* B$_3$N$_2$P (Cm), +2.4% uniaxial strain along [010], other dimensions held: LDA calculated minimum direct band gap 1.700 eV
* Pb2Mg2S3Se (P3m1): HSE06@PBE calculated VBM–CBM gap 2.17 eV